Calculated properties

formula	space group	case	method	remark	CBM effective mass [mₑ]
NaLi$_7$O$_4$	Cm, #8	-	PBE	-	0.66
MoWS$_2$Se$_2$	P$\bar{6}$m2, #187	biaxial ε$_∥$ = +0.75%, (0001) plane	GFN1-xTB (tight binding)	-	0.57
MgGeSn$_4$O$_6$	P4mm, #99	under an applied pressure of 4.5 GPa	rev-vdW-DF2	doubtful: the gap is so narrow that the bands may be inverted	0.27
SnSi$_4$C$_5$	I$\bar{4}$m2, #119	biaxial ε$_∥$ = +3%, (100) plane	GFN1-xTB (tight binding)	-	0.46
MgGeN2	R-3m	-	SCAN	-	0.40
Ge2Y2O5	P-3m1	-	LDA	-	0.40
rutile germanium dioxide	P4$_2$/mnm, #136	-	r2SCAN	-	0.26
MgCdS$_2$	R3m, #160	-	RPBE	-	0.20
SiS2-type beryllium chloride	-	under biaxial strain of +3.6% in the (001) plane, other dimensions fixed	rVV10	-	0.43
ferroelectric orthorhombic zirconia	-	biaxial ε$_∥$ = +2%, (100) plane	PBEsol	doubtful	1.59
KLaHfTiO6	F-43m	at 6 GPa	r2SCAN	doubtful	0.64
Ge3Si13	Pm	+1.5% biaxial strain in the (001) plane, other dimensions held	GFN1-xTB (tight binding)	-	0.34
Hg2SO4	P2/c	-3% biaxial strain in the (001) plane	rev-vdW-DF2	-	0.39
Mg3PbF8	Cmmm	-	PBE	doubtful	1.11
CdPbSTe	R3m	on the lattice of CdHgSTe	TPSS	-	0.46
InGaO$_3$	R3c, #161	-	PBE+D3(BJ)	-	0.19
K3Sb2Cl9	P321	-	r2SCAN	-	0.97
Ge$_3$Si$_5$	Amm2, #38	-	PBEsol	-	0.33
Ba$_2$AsTaO$_6$	Fm$\bar{3}$m, #225	-	PBE	-	0.63
MgCdTe$_2$	P3m1, #156	under an applied pressure of 2 GPa	PBEsol	-	0.12
yttrium niobate	I$\bar{4}$m2, #119	+2% uniaxial strain parallel to [110]	PBE	doubtful	0.48
wurtzite AlN	P63mc	+1% uniaxial strain along [0001]	PBEsol	-	0.30
K$_2$VNbO$_6$	Pm, #6	-	PBEsol	doubtful	0.60
Cd$_2$Zn$_2$S$_3$Se	Cm, #8	-	PBEsol	-	0.12